MgCd3Te4 (Cm, No. 8), (010) surface plane, 6.9-Å-thick slab / GGA-PBEsol / E_vac − E_VBM: 5.6 eV
SiTe, 2D form / HSE06 / E_vac − E_VBM: 4.9 eV